DFT results

tetragonal TiTa2Nb (P4/mmm) by r²SCAN -> product of resistivity and electron mean free path along the least favourable axis 7.85 ×10⁻¹⁶ Ω m²
La2Rh3ZnGe4 (P-4m2) by r²SCAN -> product of resistivity and electron mean free path along the least favourable axis 35.2 ×10⁻¹⁶ Ω m²
orthorhombic Y5PtGa2 (Pbam) by r²SCAN -> product of resistivity and electron mean free path along the least favourable axis 74.7 ×10⁻¹⁶ Ω m²
tetragonal Y4NiAg3 (P4/mmm) by r²SCAN -> product of resistivity and electron mean free path along the least favourable axis 12.8 ×10⁻¹⁶ Ω m²
tetragonal V3Fe (P4/mmm) by r²SCAN -> product of resistivity and electron mean free path along the least favourable axis 10.3 ×10⁻¹⁶ Ω m², transport spin polarisation -6 %
Sc6NiBi2 (P-62m) by r²SCAN -> product of resistivity and electron mean free path along the least favourable axis 53.5 ×10⁻¹⁶ Ω m², transport spin polarisation 65 %
rhombohedral MgCoSb (R-3m) by r²SCAN -> product of resistivity and electron mean free path along the least favourable axis 23.8 ×10⁻¹⁶ Ω m²
orthorhombic Hf6Zn5Al (Immm) by r²SCAN -> product of resistivity and electron mean free path along the least favourable axis 22.9 ×10⁻¹⁶ Ω m²
tetragonal SrMg6In2 (P4/mmm) by r²SCAN -> product of resistivity and electron mean free path along the least favourable axis 15.9 ×10⁻¹⁶ Ω m²
La5Ni2Ag (I4/mcm) by r²SCAN -> product of resistivity and electron mean free path along the least favourable axis 25.4 ×10⁻¹⁶ Ω m², transport spin polarisation 2 %
orthorhombic V2WSi6 (C222) by r²SCAN -> product of resistivity and electron mean free path along the least favourable axis 45.1 ×10⁻¹⁶ Ω m²
NbCoRhPd (Pmmm) by r²SCAN -> product of resistivity and electron mean free path along the least favourable axis 39.7 ×10⁻¹⁶ Ω m²
Y2PtZn5 (Cmcm) by r²SCAN -> product of resistivity and electron mean free path along the least favourable axis 35.9 ×10⁻¹⁶ Ω m²
monoclinic Ni2Pt6Al (C2/m) by r²SCAN -> product of resistivity and electron mean free path along the least favourable axis 16.4 ×10⁻¹⁶ Ω m², transport spin polarisation 26 %
CaLaYAg (P4mm) by r²SCAN -> product of resistivity and electron mean free path along the least favourable axis 60.5 ×10⁻¹⁶ Ω m², transport spin polarisation 6 %
orthorhombic NiPd14Au (Amm2) by r²SCAN -> product of resistivity and electron mean free path along the least favourable axis 14.5 ×10⁻¹⁶ Ω m², transport spin polarisation 22 %